Calculated properties

| Formula | Space group | System | Functional | Result |
|---|---|---|---|---|
| LiBeAs | P6_3mc | (11-20) surface plane, 5.8-Å-thick slab | r2SCAN+D4 | electron affinity 3.79 eV |
| ilmenite-type zinc metagermanate | R-3 | (10-11) surface plane, 12.4-Å-thick slab | HSE06 | calculated VBM–CBM gap 3.60 eV |
| La3Rh2In3 | P31m | - | r2SCAN+D3(BJ)-ATM+SOC | density of electronic states g(E) within roughly 0.4 eV on either side of the Fermi level 0.712 states/eV per atom |
| WRu3 | I4/mmm | (100) surface plane, 7.6-Å-thick slab | PBEsol | work function Φ 4.78 eV |